First-principles data

MACE-MPA-0 (machine-learned potential) predicts that Zr_Ca (18-fold site) in monoclinic Au₉Ca₃Sn₂ [C2/m, #12] (1 in 6) has a substitution energy of 0.6 eV.
HSE06 gives Sb_Sn in L12 Pt₃Sn [Pm3̄m, #221] (1 in 8) (remark: doubtful: it includes the strain energy of another functional's geometry) a substitution energy of 0.9 eV.
BEEF-vdW gives Hf2ZrNi4Sb4 [I-42m] a calculated widest gap near the Fermi level of 0.601 eV and a calculated gap between filled and empty levels of 0.601 eV.
r2SCAN gives Ge substituting for In (site 2 of 3) in In5AlP6 [Pmm2] (1 in 10) (remark: doubtful) a substitution energy of 1.5 eV.
HSE06 predicts that rhombohedral SSe₃TeZn₅ [R3m, #160] has a calculated band gap of 1.3 eV.
HSE03 gives tetragonal Au₂InZr₃ [P4/mmm, #123] a density of states within about 0.4 eV of the Fermi level of 0.783 states/eV per atom.
PET-OMat-S (machine-learned potential) predicts that Pb substituting for Sn in Ti5Sn3 [P63/mcm] (1 in 12) has a substitution energy of 0.9 eV.
HSE06 predicts that orthorhombic CGe₇Si₈ [Pmm2, #25] has a calculated gap between filled and empty levels of 0.171 eV.